Calculated properties

Q: What does r2SCAN give for Ba2HP (space group No. 166)?
A: The optical dielectric constant calculated with r2SCAN is 6.44.